{"compound": "SrRhGa", "space_group": "P4/nmm", "system": "(001) surface", "method": "r2SCAN+rVV10", "workfunction [eV]": 2.4}
{"compound": "TmCu2Si2", "space_group": "I4/mmm, No. 139", "system": "(103) surface", "method": "r²SCAN", "workfunction [eV]": 4.3}
{"compound": "CaAu2", "space_group": "Imma", "system": "(121) surface", "method": "GGA-PBE", "workfunction [eV]": 3.6}
{"compound": "Hf2S", "space_group": "P63/mmc", "system": "(10-10) surface", "method": "r2SCAN+rVV10", "workfunction [eV]": 4.3}
{"compound": "BaNi2Si2", "space_group": "I4/mmm, No. 139", "system": "(001) surface, spin polarization neglected", "method": "r²SCAN", "workfunction [eV]": 1.4}
{"compound": "HfZr2", "space_group": "C2/m, No. 12", "system": "(010) surface", "method": "r²SCAN", "workfunction [eV]": 4.2}
{"compound": "HfV2", "space_group": "I4_1/amd, No. 141", "system": "(001) surface", "method": "r²SCAN", "workfunction [eV]": 3.7}
{"compound": "rock-salt VH", "space_group": "Fm-3m", "system": "(111) surface", "method": "r²SCAN", "workfunction [eV]": 4.6}
{"compound": "BaPd2Ge2", "space_group": "I4/mmm, No. 139", "system": "(101) surface", "method": "r2SCAN+rVV10", "workfunction [eV]": 4.2}
{"compound": "Ca3La8N9H2", "space_group": "C2/m", "system": "(601) surface", "method": "r2SCAN+rVV10", "workfunction [eV]": 2.1}
{"compound": "shandite-type Pd3Tl2S2", "system": "(0001) surface", "method": "r2SCAN+rVV10", "workfunction [eV]": 4.6}
{"compound": "K2Ni3S2", "space_group": "R-3m", "system": "(0001) surface, no spin", "method": "GGA-PBE", "workfunction [eV]": 1.9}
{"compound": "PtHg4", "space_group": "Im-3m, No. 229", "system": "(110) surface", "method": "GGA-PBE", "workfunction [eV]": 4.0}
{"compound": "Nb3Au2", "space_group": "I4/mmm, No. 139", "system": "(112) surface", "method": "r2SCAN+rVV10", "workfunction [eV]": 4.4}
{"compound": "ZrVP", "space_group": "Pnma, No. 62", "system": "(112) surface", "method": "r²SCAN", "workfunction [eV]": 3.9}
{"compound": "ThNi", "space_group": "I4_1/amd, No. 141", "system": "(001) surface, spin polarization neglected", "method": "GGA-PBE", "workfunction [eV]": 2.8}
{"compound": "AgBaN", "space_group": "I4/mmm, No. 139", "system": "(001) surface", "method": "r2SCAN+rVV10", "workfunction [eV]": 2.8}
{"compound": "CsCl-type PdBe", "system": "(210) surface", "method": "GGA-PBE", "workfunction [eV]": 4.6}
{"compound": "WMnB", "space_group": "Pnma, No. 62", "system": "(201) surface", "method": "r²SCAN", "workfunction [eV]": 4.4}
{"compound": "LaRhSi2", "space_group": "Cmcm", "system": "(021) surface", "method": "r2SCAN+rVV10", "workfunction [eV]": 2.9}
{"compound": "Sr2InN", "space_group": "Cmcm, No. 63", "system": "(041) surface", "method": "r2SCAN+rVV10", "workfunction [eV]": 2.9}
{"compound": "CsCl-type RhIn", "space_group": "Pm-3m, No. 221", "system": "(110) surface", "method": "r2SCAN+rVV10", "workfunction [eV]": 4.8}
{"compound": "B2 LaAg", "system": "(221) surface", "method": "r²SCAN", "workfunction [eV]": 2.8}
{"compound": "Ca2OsIr", "space_group": "Fm-3m, No. 225", "system": "(110) surface", "method": "r2SCAN+rVV10", "workfunction [eV]": 2.5}
{"compound": "Cs2Pt3CdTl4", "space_group": "R-3m, No. 166", "system": "(0001) surface", "method": "r²SCAN", "workfunction [eV]": 1.2}
{"compound": "ZrCuAu2", "space_group": "Fm-3m, No. 225", "system": "(110) surface", "method": "r²SCAN", "workfunction [eV]": 4.3}
{"compound": "AcS", "space_group": "P6_3/mmc, No. 194", "system": "(21-30) surface", "method": "r2SCAN+rVV10", "workfunction [eV]": 3.0}
{"compound": "BaPtGa", "space_group": "P2_13, No. 198", "system": "(210) surface", "method": "r2SCAN+rVV10", "workfunction [eV]": 3.0}
{"compound": "Ac2C2Te", "space_group": "C2/m, No. 12", "system": "(10-1) surface", "method": "r2SCAN+rVV10", "workfunction [eV]": 2.6}
{"compound": "GeRuSe", "space_group": "Pbca, No. 61", "system": "(001) surface", "method": "r2SCAN+rVV10", "workfunction [eV]": 5.2}
{"compound": "CaNi2Si2", "space_group": "I4/mmm", "system": "(103) surface, no spin", "method": "r²SCAN", "workfunction [eV]": 4.0}
{"compound": "PbSe2", "space_group": "I4/mcm, No. 140", "system": "(301) surface", "method": "r2SCAN+rVV10", "workfunction [eV]": 5.1}